First-principles data

| Crystal | Symmetry | System | Functional | Minimum H-Cu distance [angstrom] | off-center displacement of H from the vacancy at the nearest ideal Cu site [angstrom] |
|---|---|---|---|---|---|
| Cu | Fm-3m | H trapped at a vacancy, H next to 5 Cu | r²SCAN | 1.80 | 1.69 |